Simulation summary

Zn7Cu [#187]; r²SCAN; reflectance at a wavelength of 450 nm: 78 %; reflectance at a wavelength of 550 nm: 72 %; reflectance at a wavelength of 633 nm: 69 %; reflectance at a wavelength of 650 nm: 68 %